With ωB97X-D3(BJ), we obtain for gaseous PMe2(OiPr)⁺ (doublet, cation of: isopropoxydimethylphosphine) a center-to-ligand P-C separation of 1.785 Å, a P–O separation of 1.558 Å, a C–P–C angle of 113 deg, a smallest angle between P–C and P–O bonds at the same P atom of 107 deg and a largest ∠C–P–O of 113 deg.